First-principles data

amorphous HfO2 surface bearing 6.7 OH groups per nm², reaction OH* + aniline → NHPh* + H2O, 1.19 nm² cell by r2SCAN+rVV10 (remark: one patch of a glass that a learned potential made) => Bader charge of the reacting Hf atom at the transition state 2.72 e, Bader charge of the reacting O atom at the transition state -1.26 e, Bader charge of the reacting N atom at the transition state -1.33 e, Bader charge of the reacting H atom at the transition state 0.59 e